Computed values

[DFT-r2SCAN] D022-TiGa3 (I4/mmm), (101) surface, ending in Ga over Ga and Ti: work function φ = 4.4 eV
[DFT-r2SCAN] Heusler Fe2TiSn, (111) surface, Fe-terminated, with Sn beneath: work function φ = 3.7 eV